At the r²SCAN level, lanthanum manganese ruthenium oxide (LaMnRuO6) (space group P4/nmm) shows a calculated band gap of 0.6 eV.
At the HSEsol level, potassium silver tantalum selenide (K2AgTaSe4) (space group Fddd) shows a calculated band gap of 2.8 eV.